Calculated properties

crystal & case & method & remark & result \\
\hline
amorphous oxide of Ga and Zn in the atomic ratio 2:1 & Ga atom (neighbours O at 1.86, 1.87, 1.87 and 1.88 Å; nearest metal Zn at 2.83 Å; 4.24 Å from the defect) at an O vacancy holding one H (charge 0; as H on metal; the missing O was bonded to 2 Ga and 1 Zn; nearest metals Zn at 1.7 Å, Ga at 1.8 Å, Ga at 2.2 Å, Zn at 3.8 Å and Zn at 3.8 Å) & HSE06 on r²SCAN geometries & a learned potential made the glass; the structure isn't a minimum in HSE06; it may ionize in a larger cell; this form is never the stable one in HSE06 & s-orbital spin population in the atom's PAW sphere 0.006 electrons; spin-up minus spin-down p occupancy of the atom's PAW sphere 0.004 electrons; d-orbital spin population in the atom's PAW sphere 0.001 electrons \\
a-In–Ga–Zn–O with cation ratio In:Ga:Zn = 2:1:3 & In atom (neighbours O at 2.11, 2.13, 2.18, 2.22, 2.27 and 2.36 Å; nearest metal In at 3.07 Å; 4.39 Å from the defect) at an O vacancy with one H 2.1 Å away (charge 0; as H on metal; the missing O was bonded to 2 In, 1 Ga and 1 Zn; the metals nearest to the vacant site are In at 1.7 Å, In at 1.8 Å, Ga at 2.5 Å, Zn at 2.6 Å and Zn at 3.2 Å) & r²SCAN & a learned potential made the glass; this form is never the stable one in HSE06 & s-orbital spin population in the atom's PAW sphere -0.001 electrons; spin-up minus spin-down p occupancy of the atom's PAW sphere -0.001 electrons; d-orbital spin population in the atom's PAW sphere 0.000 electrons \\
amorphous InGaZnO$_4$ with a low mass density of 4.75 g cm⁻³ & Ga atom (neighbours O at 1.84, 1.86 and 2.16 Å; nearest metal Zn at 2.99 Å; 2.95 Å from the defect) with the most spin in its sphere at an O vacancy with one H 3.6 Å away (charge 0; as H on metal; the missing O was bonded to 1 In, 2 Ga and 1 Zn; the metals nearest to the vacant site are Ga at 1.8 Å, Zn at 2.7 Å, Ga at 3.0 Å, Ga at 3.4 Å and Ga at 3.7 Å) & LAK on r²SCAN geometries & a learned potential made the glass; this form is never the stable one in HSE06 & s-orbital spin population in the atom's PAW sphere 0.215 electrons; spin-up minus spin-down p occupancy of the atom's PAW sphere 0.112 electrons; d-orbital spin population in the atom's PAW sphere 0.003 electrons \\
a-In–Ga–Zn–O with cation ratio In:Ga:Zn = 2:3:1 & In atom (neighbours O at 2.07, 2.12 and 2.16 Å; H at 1.97 Å; nearest metal Ga at 2.99 Å; 1.79 Å from the defect) at an O vacancy with one H 2.3 Å away (charge 0; as H on metal; the missing O was bonded to 2 In and 1 Ga; the metals nearest to the vacant site are Ga at 1.7 Å, In at 1.8 Å, In at 2.5 Å, Ga at 2.9 Å and Zn at 3.1 Å) & r²SCAN & a learned potential made the glass; this form is never the stable one in HSE06 & s-orbital spin population in the atom's PAW sphere 0.041 electrons; spin-up minus spin-down p occupancy of the atom's PAW sphere 0.037 electrons; d-orbital spin population in the atom's PAW sphere 0.013 electrons \\
amorphous oxide of Ga and Zn in the atomic ratio 1:5 & Zn atom (neighbours O at 1.91, 1.96, 1.98 and 2.19 Å; nearest metal Zn at 2.87 Å; 4.74 Å from the defect) at an O vacancy holding one H (charge 0; as H on metal; the missing O was bonded to 1 Ga and 3 Zn; nearest metals Zn at 1.6 Å, Ga at 1.9 Å, Zn at 2.3 Å, Zn at 2.3 Å and Ga at 3.2 Å) & LAK on r²SCAN geometries & a learned potential made the glass; it may ionize in a larger cell; this form is never the stable one in HSE06 & s-orbital spin population in the atom's PAW sphere 0.002 electrons; spin-up minus spin-down p occupancy of the atom's PAW sphere 0.000 electrons; d-orbital spin population in the atom's PAW sphere 0.003 electrons \\
a-In–Ga–Zn–O with cation ratio In:Ga:Zn = 4:2:3 & Ga atom (neighbours O at 1.84, 1.86 and 1.90 Å; nearest metal Zn at 3.14 Å; 1.94 Å from the defect) with the most spin in its sphere at an O vacancy holding one H (charge 0; as H on metal; the missing O was bonded to 1 In, 1 Ga and 2 Zn; nearest metals Zn at 1.8 Å, Ga at 1.9 Å, Zn at 2.1 Å, In at 2.6 Å and Zn at 3.3 Å) & HSE06 on r²SCAN geometries & a learned potential made the glass; it may ionize in a larger cell; this form is never the stable one in HSE06 & s-orbital spin population in the atom's PAW sphere 0.125 electrons; spin-up minus spin-down p occupancy of the atom's PAW sphere 0.089 electrons; d-orbital spin population in the atom's PAW sphere 0.010 electrons \\
amorphous oxide of In and Zn in the atomic ratio 2:1 & O atom (neighbours Zn at 1.94 Å (which has 4 O), In at 2.05 Å (3 O), In at 2.14 Å (5 O); 4.84 Å from the defect) at an O vacancy holding one H (charge 0; as H on metal; the missing O was bonded to 2 In and 2 Zn; nearest metals Zn at 1.8 Å, Zn at 2.1 Å, In at 2.5 Å, In at 2.8 Å and In at 3.1 Å) & r²SCAN & a learned potential made the glass; it may ionize in a larger cell; this form is never the stable one in HSE06 & s-orbital spin population in the atom's PAW sphere 0.007 electrons; spin-up minus spin-down p occupancy of the atom's PAW sphere 0.058 electrons \\
amorphous In-Ga-Zn oxide (In:Ga:Zn = 5:1:3) & In atom (neighbours O at 2.12, 2.18, 2.19, 2.22, 2.29 and 2.54 Å; nearest metal Zn at 3.01 Å; 6.35 Å from the defect) at an O vacancy holding one H (charge 0; as H on metal; the missing O was bonded to 1 Ga and 2 Zn; nearest metals Zn at 1.6 Å, Zn at 2.0 Å, Ga at 2.3 Å, In at 3.1 Å and Ga at 3.4 Å) & LAK on r²SCAN geometries & a learned potential made the glass; it may ionize in a larger cell; this form is never the stable one in HSE06 & s-orbital spin population in the atom's PAW sphere 0.003 electrons; spin-up minus spin-down p occupancy of the atom's PAW sphere 0.002 electrons; d-orbital spin population in the atom's PAW sphere 0.000 electrons \\
Ga$_2$O$_3$ in the amorphous phase & Ga atom (neighbours O at 1.89, 1.90 and 1.93 Å; nearest metal Ga at 2.99 Å; 2.29 Å from the defect) with the most spin in its sphere at an O vacancy holding one H (charge 0; as H on metal; the missing O was bonded to 4 Ga; nearest metals Ga at 1.7 Å, Ga at 2.2 Å, Ga at 2.2 Å, Ga at 2.3 Å and Ga at 3.4 Å) & HSE06 on r²SCAN geometries & a learned potential made the glass; this form is never the stable one in HSE06 & s-orbital spin population in the atom's PAW sphere 0.251 electrons; spin-up minus spin-down p occupancy of the atom's PAW sphere 0.118 electrons; d-orbital spin population in the atom's PAW sphere -0.002 electrons \\
amorphous oxide of In and Ga in the atomic ratio 1:1 & In atom (neighbours O at 2.11, 2.14, 2.19, 2.24, 2.27 and 2.40 Å; nearest metal Ga at 2.93 Å; 4.45 Å from the defect) at an O vacancy holding one H (charge 0; as H on metal; the missing O was bonded to 1 In and 2 Ga; nearest metals In at 2.1 Å, Ga at 2.1 Å, Ga at 2.2 Å, Ga at 3.1 Å and In at 3.4 Å) & LAK on r²SCAN geometries & a learned potential made the glass; this form is never the stable one in HSE06 & s-orbital spin population in the atom's PAW sphere 0.003 electrons; spin-up minus spin-down p occupancy of the atom's PAW sphere 0.002 electrons; d-orbital spin population in the atom's PAW sphere 0.000 electrons \\
amorphous oxide of In and Ga in the atomic ratio 1:5 & Ga atom (neighbours O at 1.84, 1.89, 1.91 and 2.02 Å; nearest metal Ga at 3.15 Å; 5.85 Å from the defect) at an O vacancy holding one H (charge 0; as H on metal; the missing O was bonded to 1 In and 2 Ga; nearest metals Ga at 1.9 Å, In at 2.2 Å, Ga at 2.3 Å, Ga at 3.1 Å and Ga at 3.5 Å) & HSE06 on r²SCAN geometries & a learned potential made the glass; this form is never the stable one in HSE06 & s-orbital spin population in the atom's PAW sphere 0.005 electrons; spin-up minus spin-down p occupancy of the atom's PAW sphere 0.005 electrons; d-orbital spin population in the atom's PAW sphere 0.001 electrons \\
a-In–Ga–Zn–O with cation ratio In:Ga:Zn = 3:1:1 & In atom (neighbours O at 2.06, 2.09, 2.10, 2.12 and 2.18 Å; nearest metal In at 3.19 Å; 2.17 Å from the defect) at an O vacancy with one H 2.9 Å away (charge 0; as H on metal; the missing O was bonded to 2 In, 1 Ga and 1 Zn; the metals nearest to the vacant site are Ga at 1.6 Å, In at 2.2 Å, In at 2.3 Å, Zn at 2.4 Å and Ga at 3.2 Å) & HSE06 on r²SCAN geometries & a learned potential made the glass; the structure isn't a minimum in HSE06; it may ionize in a larger cell; this form is never the stable one in HSE06 & s-orbital spin population in the atom's PAW sphere 0.003 electrons; spin-up minus spin-down p occupancy of the atom's PAW sphere 0.002 electrons; d-orbital spin population in the atom's PAW sphere 0.004 electrons \\
amorphous oxide of In and Zn in the atomic ratio 1:5 & In atom (neighbours O at 2.06, 2.14, 2.14 and 2.27 Å; H at 1.81 Å; nearest metal Zn at 3.00 Å; 1.81 Å from the defect) at an O vacancy holding one H (charge 0; as H on metal; the missing O was bonded to 3 In; nearest metals In at 2.1 Å, In at 2.2 Å, In at 2.8 Å, In at 3.5 Å and Zn at 3.6 Å) & LAK on r²SCAN geometries & a learned potential made the glass; it may ionize in a larger cell; this form is never the stable one in HSE06 & s-orbital spin population in the atom's PAW sphere -0.002 electrons; spin-up minus spin-down p occupancy of the atom's PAW sphere 0.003 electrons; d-orbital spin population in the atom's PAW sphere 0.003 electrons \\
amorphous oxide of Ga and Zn in the atomic ratio 5:1 & O atom (neighbours Ga at 1.87 Å (which has 3 O), Ga at 1.90 Å (5 O), Zn at 1.94 Å (3 O); 2.88 Å from the defect) at an O vacancy with one H 2.9 Å away (charge 0; as H on metal; the missing O was bonded to 3 Ga; the metals nearest to the vacant site are Ga at 1.7 Å, Ga at 1.8 Å, Ga at 2.2 Å, Ga at 3.4 Å and Ga at 3.4 Å) & LAK on r²SCAN geometries & a learned potential made the glass; this form is never the stable one in HSE06 & s-orbital spin population in the atom's PAW sphere 0.008 electrons; spin-up minus spin-down p occupancy of the atom's PAW sphere 0.076 electrons \\
a-In–Ga–Zn–O with cation ratio In:Ga:Zn = 1:2:1 & H atom (neighbours Ga at 1.59 Å (which has 3 O), Zn at 1.78 Å (3 O); nearest O at 2.15 and 2.53 Å) at an O vacancy with one H 3.4 Å away (charge 0; as H on metal; the missing O was bonded to 1 In, 2 Ga and 1 Zn; the metals nearest to the vacant site are In at 1.8 Å, Zn at 2.0 Å, Ga at 2.5 Å, Ga at 3.2 Å and Ga at 3.3 Å) & LAK on r²SCAN geometries & a learned potential made the glass; this form is never the stable one in HSE06 & s-orbital spin population in the atom's PAW sphere -0.001 electrons \\
a-In–Ga–Zn–O with cation ratio In:Ga:Zn = 1:3:6 & In atom (neighbours O at 2.08, 2.21, 2.23, 2.24, 2.25 and 2.25 Å; nearest metal Zn at 3.08 Å; 5.99 Å from the defect) at an O vacancy holding one H (charge 0; as H on metal; the missing O was bonded to 1 In, 1 Ga and 2 Zn; nearest metals Ga at 1.9 Å, Zn at 2.0 Å, Zn at 2.3 Å, In at 2.8 Å and Ga at 3.6 Å) & LAK on r²SCAN geometries & a learned potential made the glass; it may ionize in a larger cell; this form is never the stable one in HSE06 & s-orbital spin population in the atom's PAW sphere 0.001 electrons; spin-up minus spin-down p occupancy of the atom's PAW sphere 0.000 electrons; d-orbital spin population in the atom's PAW sphere 0.000 electrons \\
amorphous oxide of Ga and Zn in the atomic ratio 1:1 & O atom (neighbours Ga at 1.85 Å (which has 4 O), Zn at 1.94 Å (4 O), Zn at 1.98 Å (4 O), Zn at 2.27 Å (3 O); 4.71 Å from the defect) at an O vacancy holding one H (charge 0; as H on metal; the missing O was bonded to 1 Ga and 3 Zn; nearest metals Zn at 1.9 Å, Zn at 2.1 Å, Ga at 2.1 Å, Zn at 3.0 Å and Ga at 3.3 Å) & LAK on r²SCAN geometries & a learned potential made the glass; the structure isn't a minimum in HSE06; it may ionize in a larger cell; this form is never the stable one in HSE06 & s-orbital spin population in the atom's PAW sphere 0.011 electrons; spin-up minus spin-down p occupancy of the atom's PAW sphere 0.035 electrons \\
amorphous In-Ga-Zn oxide (In:Ga:Zn = 1:1:2) & In atom (neighbours O at 2.02, 2.11, 2.20, 2.26 and 2.28 Å; nearest metal Zn at 2.96 Å; 2.24 Å from the defect) at an O vacancy with one H 2.1 Å away (charge 0; as H on metal; the missing O was bonded to 1 In, 1 Ga and 2 Zn; the metals nearest to the vacant site are Zn at 1.6 Å, Zn at 1.9 Å, In at 2.2 Å, Ga at 3.0 Å and Ga at 3.5 Å) & LAK on r²SCAN geometries & a learned potential made the glass; it may ionize in a larger cell; this form is never the stable one in HSE06 & s-orbital spin population in the atom's PAW sphere 0.004 electrons; spin-up minus spin-down p occupancy of the atom's PAW sphere 0.009 electrons; d-orbital spin population in the atom's PAW sphere 0.008 electrons \\
a-In–Ga–Zn–O with cation ratio In:Ga:Zn = 2:1:1 & In atom (neighbours O at 2.09, 2.11, 2.16 and 2.28 Å; nearest metal Ga at 2.81 Å; 3.17 Å from the defect) with the most spin in its sphere at an O vacancy (charge +1; the missing O was bonded to 2 In, 1 Ga and 1 Zn; nearest metals Ga at 2.2 Å, Zn at 2.2 Å, In at 2.4 Å, In at 2.7 Å and In at 3.2 Å) & HSE06 on r²SCAN geometries & a learned potential made the glass; this form is never the stable one in HSE06 & s-orbital spin population in the atom's PAW sphere 0.143 electrons; spin-up minus spin-down p occupancy of the atom's PAW sphere 0.070 electrons; d-orbital spin population in the atom's PAW sphere 0.005 electrons \\
a-In–Ga–Zn–O with cation ratio In:Ga:Zn = 1:1:4 & O atom (neighbours Ga at 1.85 Å (which has 4 O), Ga at 1.86 Å (3 O), Zn at 1.99 Å (5 O); 2.97 Å from the defect) at an O vacancy holding one H (charge 0; as H on metal; the missing O was bonded to 1 Ga and 2 Zn; nearest metals Zn at 1.7 Å, Ga at 1.8 Å, Zn at 2.1 Å, Zn at 3.1 Å and Zn at 3.2 Å) & LAK on r²SCAN geometries & a learned potential made the glass; it may ionize in a larger cell; this form is never the stable one in HSE06 & s-orbital spin population in the atom's PAW sphere 0.006 electrons; spin-up minus spin-down p occupancy of the atom's PAW sphere 0.043 electrons \\
amorphous oxide of Ga and Zn in the atomic ratio 1:2 & H atom (neighbours Ga at 1.58 Å (which has 3 O); nearest O at 2.70 and 2.71 Å) at an O vacancy holding one H (charge 0; as H on metal; the missing O was bonded to 2 Ga and 1 Zn; nearest metals Ga at 1.7 Å, Ga at 2.0 Å, Zn at 2.1 Å, Zn at 2.5 Å and Zn at 3.4 Å) & r²SCAN & a learned potential made the glass; this form is never the stable one in HSE06 & s-orbital spin population in the atom's PAW sphere 0.020 electrons \\
a-In–Ga–Zn–O with cation ratio In:Ga:Zn = 3:1:2 & H atom (neighbours Ga at 1.65 Å (which has 4 O), In at 2.38 Å (3 O); nearest O at 2.71 and 2.73 Å) at an O vacancy holding one H (charge 0; as H on metal; the missing O was bonded to 2 In and 1 Ga; nearest metals Ga at 1.8 Å, In at 2.4 Å, In at 2.5 Å, Ga at 3.1 Å and Zn at 3.2 Å) & r²SCAN & a learned potential made the glass; it may ionize in a larger cell; this form is never the stable one in HSE06 & s-orbital spin population in the atom's PAW sphere 0.027 electrons \\
amorphous oxide of In and Ga in the atomic ratio 1:2 & Ga atom (neighbours O at 1.86, 1.91, 1.93 and 1.97 Å; nearest metal In at 3.08 Å; 2.0 Å from the defect) at an O vacancy (charge +1; the missing O was bonded to 1 In and 2 Ga; nearest metals Ga at 2.0 Å, In at 2.0 Å, Ga at 2.5 Å, Ga at 3.0 Å and Ga at 3.4 Å) & HSE06 on r²SCAN geometries & a learned potential made the glass; this form is never the stable one in HSE06 & s-orbital spin population in the atom's PAW sphere 0.014 electrons; spin-up minus spin-down p occupancy of the atom's PAW sphere 0.016 electrons; d-orbital spin population in the atom's PAW sphere 0.007 electrons \\
amorphous In-Ga-Zn oxide (In:Ga:Zn = 4:1:1) & In atom (neighbours O at 2.09, 2.13, 2.15, 2.20 and 2.26 Å; nearest metal Zn at 3.15 Å; 2.28 Å from the defect) at an O vacancy with one H 2.9 Å away (charge 0; as H on metal; the missing O was bonded to 3 In and 1 Zn; the metals nearest to the vacant site are In at 2.1 Å, In at 2.2 Å, Zn at 2.3 Å, In at 2.3 Å and In at 3.6 Å) & HSE06 on r²SCAN geometries & a learned potential made the glass; it may ionize in a larger cell; this form is never the stable one in HSE06 & s-orbital spin population in the atom's PAW sphere 0.008 electrons; spin-up minus spin-down p occupancy of the atom's PAW sphere 0.002 electrons; d-orbital spin population in the atom's PAW sphere 0.002 electrons \\